* RbScHgBr₆ in P312, #149: HSE mean atomic volume 37.6 Å^3/atom
* MgPtNiAl in F4̄3m, #216: EAM (force field) mean atomic volume 16.2 Å^3/atom
* GaAlS₂Se in Cm, #8: r²SCAN+rVV10 mean atomic volume 22.6 Å^3/atom
* WPd₃ in I4/mmm, #139: EAM (force field) mean atomic volume 15.7 Å^3/atom